Computed values

r2SCAN+rVV10//rev-vdW-DF2 run on breakup of surface-bound SiBr3 into surface-bound SiBr2 and Br fragments on (021)-oriented, Si-terminated C49 TiSi2 (crystal axes chosen so that a < c < b) (remark: the same calculation in rev-vdW-DF2 missed its lab check; the saddle is mainly another motion than the bond's breaking) finished: barrier height from the adsorbed reactant to the transition state = 0.45 eV
rev-vdW-DF2 run on RhO_ads → Rh_ads + O_ads on the (211) surface of rhodium (remark: this method missed its lab check) finished: barrier height from the adsorbed reactant to the transition state = 0.64 eV
r2SCAN+rVV10//rev-vdW-DF2 run on dissociation of adsorbed PO into adsorbed O and P on Si-terminated CoSi2(111) (remark: the same calculation in rev-vdW-DF2 missed its lab check) finished: barrier height from the adsorbed reactant to the transition state = 0.91 eV
rev-vdW-DF2 run on the reaction Cu(dmap)2* → Cu(dmap)* + dmap* on Al-terminated θ-CuAl2(001) precovered with 5.5 CH3 per nm², 1.83 nm² cell, dmap: 1-dimethylamino-2-propoxide (remark: this method missed its lab check on clean surfaces' barriers; the surface itself rearranges; the layer rearranges into a higher form than its reference, and a lower one may exist) finished: barrier height from the adsorbed reactant to the transition state = 0.18 eV, transition-state energy referenced to the vapor-phase reactant = -3.45 eV
rev-vdW-DF2 run on the reaction Ir(cod)* → Ir(cyclo[CH2CH2CHCHCH2CHCHCH])* + H* on Al/Ir-terminated IrAl(110), cod: 1,5-cyclooctadiene (remark: this method missed its lab check) finished: barrier height from the adsorbed reactant to the transition state = 1.08 eV
r2SCAN+rVV10//rev-vdW-DF2 run on the reaction SiI4* → SiI3* + I* on Ni-terminated δ-Ni2Si(100) (axes b < a < c) (remark: the same calculation in rev-vdW-DF2 missed its lab check; the saddle has no imaginary mode on a rigid slab; the barrier may be too low, as DFT didn't follow the whole path; it probably has a faster way to split; the saddle is mainly another motion than the bond's breaking) finished: barrier height from the adsorbed reactant to the transition state = 0.04 eV, transition-state energy referenced to the vapor-phase reactant = -2.11 eV
rev-vdW-DF2 run on breakdown of Si(CH3)(CHCH2) already adsorbed on copper (111) into SiCH3* and CH2CH* (remark: this method missed its lab check; the saddle has no imaginary mode on a rigid slab) finished: barrier height from the adsorbed reactant to the transition state = 0.65 eV
optB88-vdW//rev-vdW-DF2 run on reaction Sc(Cp)* → Sc(cyclo[CCHCHCHCH])* + H* on Al/Sc-terminated Al3Sc(111) (remark: the same calculation in rev-vdW-DF2 missed its lab check) finished: barrier height from the adsorbed reactant to the transition state = 1.18 eV